Simulation summary

Q: What does HSE06 give for Mg on Si's site next to a vacancy of Si in 4H-SiC (P63mc) (on the hexagonal site of Si and the quasi-cubic site of Si, net spin 2 μB at charge -2 and 3 μB at charge -3) (remark: the same atoms are lower as another defect; the spin is unsure; may be a broken-symmetry spin state; the pair isn't bound at some charges; such values missed their lab check)?
A: The Franck–Condon energy EFC in final charge state -2, from the ground-state geometry of initial charge state -3 is 0.24 eV, the Huang–Rhys S of the final charge state -2 after a vertical transition at the geometry of charge state -3 is 3.6, the effective phonon energy ħΩ in charge state -2, along the -2/-3 configuration coordinate is 52 meV, the Franck–Condon energy EFC in final charge state -3, from the ground-state geometry of initial charge state -2 is 0.24 eV, the Huang–Rhys S of the final charge state -3 after a vertical transition at the geometry of charge state -2 is 3.6 and the effective phonon energy ħΩ in charge state -3, along the -2/-3 configuration coordinate is 53 meV.

Task: estimate the r2SCAN+rVV10 result for an adatom of Zn on free-standing monolayer 2H-WS2 (remark: such values missed their lab check).
Answer: (0/+) level relative to the valence band maximum 0.08 eV, (0/+) level's depth below the conduction band minimum 1.89 eV and (+1/0) transition level referenced to vacuum -5.87 eV